First-principles data

compound	space group	functional	energy of formation [eV/atom]
trigonal ordered Rb<sub>0.5</sub>K<sub>2.5</sub>P	P3m1	LDA	-0.29